Computed values

| Compound | Symmetry | System | Functional | Remark | Result |
|---|---|---|---|---|---|
| 4H-silicon carbide | P6₃mc | antimony replacing carbon, on the 2b site with 4 Si neighbours at a mean 1.88 Å, with the pure elements as reservoirs | HSE06 | not checked against measurements | formation energy with the Fermi level at midgap 6.79 eV; defect charge state q (EF at midgap) 1 e; energy of formation for net charge +1 with the electron chemical potential at the VBM 5.22 eV; energy of formation for net charge 0 with the electron chemical potential at the VBM 8.17 eV |
| beta-Ga2O3 | C2/m | Cl on O's site, on the 4i site with 3 Ga neighbours at a mean 1.91 Å, with the pure elements as reservoirs | r2SCAN with HSE06 band edges | not converged with the cell's size; not checked against measurements | formation energy with the Fermi level at midgap 1.74 eV; defect charge state q (EF at midgap) 1 e |
| wurtzite beryllium oxide | - | vanadium replacing beryllium, with the pure elements as reservoirs | HSE06 | a hybrid suits this metal reservoir poorly; not checked against measurements | formation energy with the Fermi level at midgap 3.39 eV; defect charge state q (EF at midgap) 1 e; energy of formation for net charge +3 with the electron chemical potential at the VBM -3.83 eV; energy of formation for net charge +2 with the electron chemical potential at the VBM -3.31 eV; energy of formation for net charge +1 with the electron chemical potential at the VBM -1.40 eV; energy of formation for net charge 0 with the electron chemical potential at the VBM 3.84 eV |
| AlSb | F-43m | Ta on Al's site, with the pure elements as reservoirs | r2SCAN+rVV10 with HSE06 band edges | not checked against measurements | formation energy with the Fermi level at midgap 2.94 eV; defect charge state q (EF at midgap) 0.00 e |